Task: estimate the r2SCAN+rVV10 result for atomic Cl adsorbed on bare Ni(111) (coverage 1.20 per nm²).
Answer: net charge of the adsorbed species by Bader partitioning -0.52 e, change in surface work function due to the adsorbate 0.00 eV and absolute Hirshfeld spin moment of the adsorbate 0.07 Bohr magnetons

Q: What does r2SCAN+rVV10 give for SiMe3(NHSiMe3) adsorbed on bare α-MoO3(010) (not dissociated, surface concentration 0.77E14 cm-2) (remark: the gap nearly closes, so it's sensitive to the cell and method)?
A: The net charge of the adsorbed species by Bader partitioning is 0.18 e and the adsorption-induced vacuum level shift is -0.48 eV.

Q: What does r2SCAN+rVV10 give for SiMe3(NMe2) adsorbed on bare α-quartz SiO2(0001), closed by siloxane bridges (not dissociated, surface concentration 0.70E14 cm-2)?
A: The net charge of the adsorbed species by Bader partitioning is 0.02 e and the adsorption-induced vacuum level shift is -0.10 eV.

Q: What does r2SCAN+rVV10 give for AlMe3 adsorbed on GaN(10-10), with one OH on each top Ga and one H on each top N (not dissociated, surface concentration 1.01E14 cm-2)?
A: The net charge of the adsorbed species by Bader partitioning is 0.02 e and the adsorption-induced vacuum level shift is 0.71 eV.

Task: estimate the r2SCAN+rVV10 result for ZrCl₄/hydroxylated m-HfO₂(-111), OH density 2.3 nm⁻² terminal and 2.3 nm⁻² bridging (not dissociated, surface concentration 0.76E14 cm-2) (remark: at best metastable, as a reacted form is lower in r2SCAN+rVV10; a bond of the surface opens).
Answer: net charge of the adsorbed species by Bader partitioning -0.18 e and adsorption-induced vacuum level shift 0.75 eV

Task: estimate the rev-vdW-DF2 result for SiN(C(CH₃)(NCH₃))(CH₃)* on Rh(111).
Answer: net charge of the adsorbed species by Bader analysis 0.99 e, adsorption-induced work function shift Δφ for a surface area of 1.01 nm² per adsorbate -1.90 eV and highest harmonic wavenumber of the adsorbate 3069 cm⁻¹

Task: estimate the rev-vdW-DF2 result for CH adsorbed on Ir(111) precovered with 3.9 C per nm² (1.03 nm² cell) (remark: the search may have missed a lower arrangement of the layer).
Answer: net charge of the adsorbed species by Bader analysis -0.27 e, ΔΦ (after minus before adsorption) -0.23 eV and highest harmonic wavenumber of the adsorbate 3033 cm⁻¹

Q: What does rev-vdW-DF2 give for Hf(HBr)(NH)Br adsorbed on Hf/N-terminated HfN(100) (remark: the program warned about an electronic state)?
A: The net charge of the adsorbed species by Bader analysis is -0.56 e, the adsorption-induced work function shift Δφ for a surface area of 1.03 nm² per adsorbate is 0.00 eV and the highest harmonic wavenumber of the adsorbate is 3432 cm⁻¹.

Q: What does rev-vdW-DF2 give for CH₃N(CH₂)CH₃ on Ni-terminated δ-Ni₂Si(100), indexed with b < a < c?
A: The net charge of the adsorbed species by Bader analysis is -0.06 e, the adsorption-induced work function shift Δφ for a surface area of 1.05 nm² per adsorbate is -0.97 eV and the highest harmonic wavenumber of the adsorbate is 3031 cm⁻¹.

Q: What does r2SCAN+rVV10 give for H2O adsorbed on bare CoSi2(111), ending in a Si-Co-Si trilayer (coverage 0.91 per nm², intact)?
A: The net charge of the adsorbed species by Bader partitioning is -0.03 e and the change in surface work function due to the adsorbate is -0.65 eV.

Task: estimate the r2SCAN+rVV10 result for CF2 adsorbed on bare Ti(0001) (coverage 0.84 per nm², intact) (remark: the slab's magnetism is unchecked; the slab's magnetism is probably much exaggerated; at best metastable, as a reacted form is lower in r2SCAN+rVV10; some Bader basins are ill defined).
Answer: net charge of the adsorbed species by Bader partitioning -1.29 e

Task: estimate the r2SCAN+rVV10 result for SiMe3(NEt2) adsorbed on diamond(100)-(2×1), with one H on each dimer atom (coverage 0.99 per nm², intact).
Answer: net charge of the adsorbed species by Bader partitioning -0.01 e and adsorption-induced vacuum level shift -0.05 eV